DFT results

Crystal & Space group & Theory & Result & measured \\
\hline
thallium silver mercury telluride TlAgHg$_{2}$Te$_{4}$ & I$\bar{4}$2m, No. 121 & r2SCAN meta-GGA & density 7.18 g/cm³; energy above competing phases 15 meV/atom; cohesive energy 2.05 eV/atom; states at Fermi level 0.005 per eV per atom & - \\
cobaltite (cobalt sulfarsenide) & - & HSE06 hybrid DFT & theoretical band gap 1.76 eV & band gap = 0.75 eV (cobaltite, 298 K) \\
Ca2MgTeO6 & P21/c & r2SCAN meta-GGA & magnetic moment 0.00 μB per atom & - \\
gold indium telluride AuInTe$_{2}$ & Ibam, No. 72 & HSE06 hybrid DFT & theoretical band gap 1.28 eV & - \\